Compound & Space group & System & lab value & Method & Remark & Result \\
\hline
InSbSe$_{4}$ & #65 & - & - & MACE-MPA-0 (machine-learned potential) & - & atomic volume 28.7 Å³/atom \\
ordered Hf$_{0.5}$Zr$_{0.5}$Se$_{2}$ & #115 & - & - & GW (G0W0 from PBE) & - & computed minimum direct energy gap 0.853 eV \\
InAlPBi & #160 & - & - & MACE-MPA-0 (machine-learned potential) & - & atomic volume 29.5 Å³/atom \\
intermetallic RuCuAl & #216 & +1.5% biaxial strain parallel to (111) & - & vdW-DF2 & - & computed band gap E$_{g}$ 0.00 eV \\
AlNbO4 & P-4m2 & - & AlNbO4 (C2/m): static permittivity 12 (ceramic, at microwave frequency) & PBE & - & static ε$_{r}$ 185.8 \\
GaGe$_{2}$SbS$_{5}$ & - & 2D form, in the ScGe$_{2}$SbS$_{5}$ lattice & - & PBE & doubtful & electron affinity 5.10 eV \\
Ge$_{7}$C & #12 & - & - & PET-OMAD-S (machine-learned potential) & - & lowest q = 0 optical phonon frequency ν$_{opt}$ (minus sign if imaginary) 46.25 1/cm \\
SnMoS$_{4}$ (tin molybdenum sulfide) & #10 & in the SnMoSe$_{4}$ lattice & - & LDA & doubtful & DOS within ~0.2 eV of E$_{F}$ 0.392 states/eV per atom \\